{"formula": "intermetallic OsPt5", "sg": "Cmmm", "xc": "HSE06", "calculated bandgap energy [eV]": 0.00}